DFT results

Compound & Case & Functional & Remark & Result \\
\hline
bare (110)-oriented tantalum surface & surface Ta atom (bonded to 10 Ta, and to Cl of the adsorbate; 0.1 Å above the adsorbate-free surface's top heavy atom; one of 3 alike) beside the adsorbed product of the step SiH2Cl2 → SiH2Cl* + Cl*, coverage 0.81 per nm² & RPBE ΔSCF on r²SCAN+rVV10 geometries & its lab check passed, but had no case like this; the product may have lower forms & Ta 4f7/2 binding energy (referenced to the Fermi level, calibrated to one measured line) 22.09 eV; Ta 4f7/2 chemical shift referenced to the substrate's own Ta 4f7/2 line 0.52 eV \\
TaN(100) (cubic, clean, distorted) & surface Ta atom (bonded to 5 N, and to O of the adsorbate; 0.6 Å below the adsorbate-free surface's top heavy atom; one of 3 alike) beside intact adsorbed Si(OEt)4, coverage 0.65 per nm² & PBEsol ΔSCF on r²SCAN+rVV10 geometries & its lab check passed, but had no case like this; the thin slab distorts; the surface is metastable, as it has a lower form; the slab is probably too thin, so it may be 0.4 eV off; its calibration, in a metal, may not carry over & Ta 4f7/2 binding energy (referenced to the Fermi level, calibrated to one measured line) 23.79 eV \\